DFT results

PET-MAD, in a cluster expansion on structures that the potential relaxed and DFT didn't run on HgIn2SnAs4 [I-42m], pair: Hg In finished: disordering temperature by a learned potential's cluster expansion = 390 K, temperature of full disorder by a learned potential's cluster expansion = 1070 K, share of antisites at 1000 K by a learned potential's cluster expansion = 59.5 %, ordering energy by a learned potential's cluster expansion = 11 meV per atom